Na₂CeNpTe₄ in P2/m, No. 10
functional: r2SCAN+rVV10
site moments (Ce): 1.06 μB
site moments (Np): 3.84 μB

Rb₃Nd₂DySe₆ in C2/m, No. 12
functional: r2SCAN+rVV10
formation energy: -2.03 eV/atom

TlPtUSe₃ in Cmcm, No. 63
functional: r2SCAN+rVV10
nearest neighbours (Pt–Se): 2.50 Å
nearest neighbours (U–Se): 2.82 Å
nearest neighbours (Tl–Se): 3.25 Å

Fe₂TaIn in Fm3̄m, No. 225
functional: r²SCAN
shear modulus: 89.5 GPa
Young's modulus: 225 GPa
Poisson ratio: 0.25
density: 11.3 g/cm³
hydrostatic bulk modulus: 152 GPa
universal anisotropy index: 0.38